Simulation summary

r2SCAN + a wind-force scattering model predicts that the jump of one solute Cr atom into a neighboring Ag vacancy in metallic silver in Fm-3m, no. 225 (2.9 Å jump with fractional vector 0, 0.5, 0.5) (remark: this method missed its lab check) has an electron-wind parameter K = ρZ_wind for I ∥ jump vector, counted negative when the wind drives the atom along the electron flow of -102 micro-ohm cm.
HSE06 predicts that a defect pair of a substitutional Si impurity at the Hf site and interstitial O (Si(Hf)–O(i)) in ferroelectric orthorhombic hafnium dioxide (in its lowest form at each charge) (remark: the supercell may bias an open shell's anisotropy; not checked against measurements) has a rate of change of the formation energy with equibiaxial tensile strain in (001), charge +1, Fermi level at the top of the valence band of -206 meV/% and a formation energy change per unit tensile strain under [100] uniaxial stress, q = +1, EF at the valence band maximum of -117 meV/%.
PBEsol gives monoclinic (P21/c) ZrO2 with B on 12.5% of the cation sites and compensating vacancies on 3.12% of the O sites (stress-free, one quasi-random Zr28B4O62 cell) (remark: not checked against measurements) a shortest edge length of the pseudo-cubic unit cell of 5.139 Å, an intermediate pseudocubic lattice parameter of 5.166 Å and a longest pseudocubic lattice parameter of 5.289 Å.
r2SCAN+rVV10 predicts that Ti on Mo's site in 2H-MoTe2 in P63/mmc (remark: this charge state isn't settled) has a titanium Bader net charge at a total defect charge of 0 of 1.40 e.
ωB97X-D3(BJ) gives gaseous CF3OCF3 (name: bis(trifluoromethyl) ether) a q_Hirshfeld per F atom of -0.06 e, a q_Hirshfeld per C atom of 0.29 e and a charge on the O atom from Hirshfeld population analysis (HPA) of -0.17 e.
r2SCAN+rVV10 gives one Ti atom on a free-standing octahedral (1T) PtSe2 monolayer missing one Se atom from its upper face (at the transition state for passing through) a deformation energy, E_def, of the 2D sheet of 1.62 eV.
r2SCAN predicts that a substitutional vanadium dopant in diamond cubic elemental silicon (in its lowest form at each charge) (remark: the spin is unsure) has an E(0/1−) - E_VBM of 0.09 eV, a pressure derivative of the (0/-1) level position above the valence-band maximum of 2 meV/GPa and a d[EC − ε(0/-1)]/dP of -20 meV/GPa.
r2SCAN-D4//ωB97X-D3(BJ) gives the gas-phase dissociative electron attachment e⁻ + SnEtCl3 → SnCl3⁻ + C2H5 (remark: not checked against measurements) a thermochemical onset at 0 K of -1.52 eV.
B2GP-PLYP-D3(BJ)//ωB97X-D3(BJ) predicts that the gas-phase dissociation ZrCpH → ZrCp + H (remark: not checked against measurements; a ground state's spin is unsure) has a BDE at 0 K of 3.24 eV.
LAK on r2SCAN geometries predicts that an O atom (bonded to 3 In; 3.06 Å from the defect) at an O vacancy holding one H (charge -1; as H on metal; the missing O was bonded to 4 In; nearest metals In at 2.2 Å, In at 2.2 Å, In at 2.2 Å, In at 2.3 Å and In at 3.6 Å) in amorphous In-Ga-Zn-O (In:Ga:Zn = 10:1:1) (remark: such values missed their lab check; a learned potential made the glass; it may ionize in a larger cell; metals trap two of the electrons, and in HSE06 such forms are almost never as stable as charge +1) has an oxygen-17 quadrupolar coupling C_Q of 4.24 MHz.
HSE06 gives a substitutional Y impurity at the Si site (Y(Si)) in β-trisilicon tetranitride (charge -2, spin 1/2, about Cs symmetry, nucleus: Y with 5 N at 2.11 to 2.75 Å, part of the defect and with the most spin) (remark: hardly checked against measurements for such a metal; this charge is never the stable one; the orbital term is left out, and may be large; the isotropic part lacks core polarization) a ⁸⁹Y Fermi contact coupling a_iso of -18.8 MHz and a ⁸⁹Y uniaxial hyperfine constant (A∥ − a_iso)/2 of -6.36 MHz.
PBE0-D3(BJ)//ωB97X-D3(BJ) predicts that the gas-phase dissociative electron attachment e⁻ + BBr3(NCMe) → BBr2(NCMe) + Br⁻ (NCMe: acetonitrile) (remark: not checked against measurements) has a thermochemical onset at 0 K of -0.46 eV.
transition-state theory on optB88-vdW//r2SCAN+rVV10 gives (cyclopentadienyl)tris(dimethylamido)hafnium adsorbed on a full inhibitor layer of iodoethane (bound by EtI → C2H4* + I* + ½ H2; 2.7 per nm²), less one molecule per cell, on bare W(110) (1.48 nm² cell, gas at 10 Pa) (remark: not checked against measurements; the inhibitors move aside, over an unknown barrier; the reference layer relaxed to a lower form; with estimated vibrations) a log10(θ) at adsorption-desorption equilibrium for the intact molecule, 250 °C, reactions ignored of -7.6.
harmonic transition-state theory on optB88-vdW//rev-vdW-DF2 predicts that the reaction Si2H6* → 2 SiH3* on Si-terminated ZrSi2(021) (axes c < a < b) (remark: the same calculation in rev-vdW-DF2 missed its lab check on barriers; DFT didn't follow the whole path) has a base-10 logarithm of the per-site reverse rate constant in s⁻¹ at 300 °C and unit coverages of -3.0 and a log₁₀ of the surface reaction probability per collision from the gas phase at 300 °C of -0.5.
r2SCAN + T-matrix and Boltzmann transport gives a substitutional Te dopant (Te(C)) in diamond (carbon) (charge +2, no free-carrier scattering, 1e20 defects/cm³) (remark: this method missed its lab check on dopants that give free carriers) an average rate of phonon scattering by defects at 4 THz of 9.5 ns⁻¹, an average rate of phonon scattering by defects at 6 THz of 500 ns⁻¹, an average rate of phonon scattering by defects at 8 THz of 310 ns⁻¹, an average rate of phonon scattering by defects at 12 THz of 77 ns⁻¹, an average rate of phonon scattering by defects at 16 THz of 110 ns⁻¹ and an average rate of phonon scattering by defects at 24 THz of 110 ns⁻¹.
RPBE//rev-vdW-DF2 gives the reaction BN* → B* + N* on Rh(211) (remark: not checked against measurements) an energy change of the surface reaction, each species adsorbed on its own of 0.03 eV.
r2SCAN gives O interstitial near the amorphous Al2O3/amorphous InGaZn4O7 interface (1.4 Å into the amorphous Al2O3 from interface 2, bonded to 2 Al + 1 In at charge +1, bonded to 2 Al + 1 In at charge -2, Fermi level at the VBM of amorphous InGaZn4O7, against O2 molecules) (remark: one site in one model; the defect moves or rebonds away from this site; not checked against measurements) a defect formation energy in charge state 0 of 1.06 eV.
r2SCAN gives a Ga atom (bonded to 4 O; 3.46 Å from the defect) at an O vacancy holding one H (charge -1; as H on metal; the missing O was bonded to 2 In and 1 Ga; nearest metals Ga at 1.6 Å, In at 2.1 Å, In at 2.7 Å, Ga at 3.5 Å and Ga at 3.6 Å) in a-InGaZnO4 cooled at a rate of 270 × 10¹² K/s (remark: not checked against measurements; a learned potential made the glass; it may ionize in a larger cell; metals trap two of the electrons, and in HSE06 such forms are almost never as stable as charge +1; without the cell's charged background, about 0.2 eV higher per unit of positive charge; with the core hole its sign may differ) a ΔEB(Ga 1s, initial state) with respect to the pristine-film Ga average of 0.51 eV and an initial-state Ga 1s core-level binding energy shift relative to the same atom in the defect-free structure of -0.15 eV.
harmonic transition-state theory on optB88-vdW//rev-vdW-DF2 predicts that the reaction Ir(CO)3* → Ir(CO)2* + CO* on Ir(111) (remark: the same calculation in rev-vdW-DF2 missed its lab check on barriers) has a log10(kf/s⁻¹) at 200 °C of 12.4, a log10(kf/s⁻¹) at 300 °C of 12.5, a log10(kf/s⁻¹) at 400 °C of 12.6 and a base-10 logarithm of the per-site reverse rate constant in s⁻¹ at 300 °C and unit coverages of 9.4.
r2SCAN gives a free-standing 0.59 nm thick (001) film of niobium monoarsenide in I4_1md, no. 109 (4 atomic layers, unlike faces with the top one Nb-terminated, with 8.3 H atoms/nm² adsorbed in an ordered layer on the top face, 300 K, current along the more conductive in-plane <100> axis) (remark: not checked against measurements; magnetic here, unlike the bulk, perhaps spuriously; functionals differ widely on its moments; very sensitive to the Fermi level) a ballistic conductance per width G/W at -0.2 eV relative to the Fermi level of 3.79 G₀/nm, a ballistic conductance per width G/W at -0.1 eV relative to the Fermi level of 3.31 G₀/nm, a ballistic conductance per width G/W at +0.1 eV relative to the Fermi level of 1.95 G₀/nm and a ballistic conductance per width G/W at +0.2 eV relative to the Fermi level of 2.42 G₀/nm.
scalar-relativistic ωB97M-V gives an isolated pair of neutral V and Hg atoms (lowest electronic state found, head-on collision, by centre-of-mass energy) (remark: not checked against measurements) a minimum internuclear distance at a collision energy of 1000 eV of 0.648 Å and a minimum internuclear distance at a collision energy of 3000 eV of 0.4639 Å.
LC-ωPBE-D3(BJ)/SMD//B3LYP-D4 with no outer waters and a literature proton hydration energy gives the aqueous equilibrium [VOCl(OH)(H2O)3]⁺ + Cl⁻ + H⁺ ⇌ [VOCl2(H2O)3]⁺ + H2O (remark: not checked against measurements, and ωB97M-V/SMD's mean absolute error on binding constants is 8.1 log units) a base-10 logarithm of the equilibrium constant at 25 °C of -1.0.
a collision-limit estimate on r2SCAN-D4//PBE0-D3(BJ) predicts that the gas-phase reaction SbH2Br → SbH2 + Br (remark: not checked against measurements) has an upper-bound log10 k(p→∞) at 200 °C, with k in s⁻¹ of -13.3, an upper-bound log10 k(p→∞) at 300 °C, with k in s⁻¹ of -8.2 and an upper-bound log10 k(p→∞) at 400 °C, with k in s⁻¹ of -4.7.
r2SCAN + Boltzmann transport with a constant mean free path gives the Y-Pt-Sn compound YPt2Sn in P6_3/mmc, no. 194 (r2SCAN structure) (remark: this method missed its lab check; so anisotropic that a polycrystal's value can lie far from the mean) a 295 K ordinary Hall coeff. (low field, B along a, − for electrons, + for holes) of 2.36 ×10⁻¹⁰ m³/C, a normal Hall coefficient at 295 K in a weak magnetic field parallel to c (negative for n-type conduction) of 4.58 ×10⁻¹⁰ m³/C and an orientation-averaged normal Hall coefficient at 295 K (low field, negative for n-type conduction) of 3.10 ×10⁻¹⁰ m³/C.
HSE06 gives a substitutional Mn impurity at the Si site (Mn(Si)) in 4H-carborundum (on the hexagonal site of Si, net spin 4 μB at charge -1 and 5 μB at charge -2) (remark: such values missed their lab check) an emission FWHM at 0 K for electron capture in charge state -1 of 0.41 eV and a luminescence band width at 0 K for capture of a hole by the defect with charge -2 of 0.36 eV.
rev-vdW-DF2 gives the CH2CCHCCH/Mo(111) adsorption system (remark: this method missed its lab check on binding energies) a harmonic ΔG_ads at 200 °C, 10 Pa of -3.82 eV, a harmonic ΔG_ads at 300 °C, 10 Pa of -3.49 eV and a harmonic ΔG_ads at 400 °C, 10 Pa of -3.17 eV.
PBEsol gives nickel zinc germanide (Ni2Zn3Ge) in Fd-3m, no. 227 (r2SCAN structure) a ⟨vF⟩ of 6.16 ×10⁵ m/s.
r2SCAN+rVV10 predicts that layered hexagonal phase of AlN with a scandium cation fraction of 8.33%, constrained to stay flat (clamped to the wurtzite phase's (0001) plane at -3% biaxial strain, one quasi-random Al44Sc4N48 cell) (remark: not checked against measurements) has a film energy relative to the wurtzite-type film of 645.1 meV per formula unit.
LDA gives (Ga, Y)-codoped w-AlN with Ga on 8.33% and Y on 8.33% of cation sites (stress-free, one quasi-random Al40Ga4Y4N48 cell) (remark: the same calculation in r2SCAN+rVV10 missed its lab check) an ε∞,⊥ of 4.89 and an out-of-plane optical dielectric constant (parallel to c) of 5.04.
r2SCAN+rVV10 gives the reaction Si-N + HBr → Si-Br + H-N of one molecule with one Si-N bond in amorphous SiN:H network in which H makes up 20% of the atoms (Si44N62H26 cell) (at one 1.79 Å bond picked for a low product and as typical, with the attacked Si bonded to 1 H and 3 N, and the leaving N to 1 H and 2 Si at angles of 109° and 136° to the bond, in the product) (remark: the glass is a bond-switching model; the molecule falls apart with no barrier) a Si···N separation of the attacked centre and the leaving atom of 2.38 Å, a r(Si_attacked–Br_molecule) of 2.33 Å, a Br–H distance (Br from the molecule, H the transferred atom) of 2.76 Å and a separation between the departing nitrogen and the hydrogen being transferred of 1.02 Å.
LAK on r2SCAN geometries gives an In atom (bonded to 5 O; 3.64 Å from the defect) at interstitial H (charge +1; as a hydroxyl; nearest metals Zn at 2.4 Å, Zn at 2.5 Å, In at 2.6 Å, Zn at 2.7 Å and Zn at 3.0 Å) in amorphous In-Ga-Zn-O (In:Ga:Zn = 1:3:2) (remark: such values missed their lab check, which had only other elements; a learned potential made the glass) a QCC C_Q for In-115 of -250 MHz.
ωB97M-V//ωB97X-D3(BJ) predicts that the reaction IrCl(CO)3⁺(g) → Ir(CO)3(g) + Cl⁺(g) (remark: not checked against measurements) has a fragmentation energy at 0 K of 8.13 eV.